Cr2MnFeAl2 (P4mm)
functional: r²SCAN
magnetization M: 1.1 μ_B/atom

Ag2GeTeS2 (Cmc21, no. 36)
functional: r2SCAN+rVV10
magnetization M: 0.0 μ_B/atom

Th2Co2Tl (P4/mbm, no. 127)
functional: r²SCAN
magnetization M: 0.0 μ_B/atom

alpha-LiAlO2
functional: HSE06
magnetization M: 0.0 μ_B/atom

ordered InSb0.5P0.5 (I-42d, no. 122)
functional: HSE06+D3
magnetization M: 0.0 μ_B/atom

CdUO4 (Cmmm, no. 65)
functional: r²SCAN
magnetization M: 0.0 μ_B/atom

SmCuS2 (P3m1)
functional: HSE06
remark: 4f moments left out
magnetization M: 0.0 μ_B/atom

CuAlSnS4 (Imma, no. 74)
functional: r2SCAN+rVV10
magnetization M: 0.0 μ_B/atom

Mg8Hg16Cd7SnS32 (I-42m, no. 121)
functional: HSEsol
magnetization M: 0.0 μ_B/atom

Ta3Au2N (P4132, no. 213)
functional: r²SCAN
magnetization M: 0.0 μ_B/atom

Pr2Ni3Ga (Imm2)
functional: r²SCAN
remark: 4f moments left out
magnetization M: 0.0 μ_B/atom

ordered Cd0.5Zn0.5Te0.5Se0.5 (R3m, no. 160)
functional: r2SCAN+rVV10
magnetization M: 0.0 μ_B/atom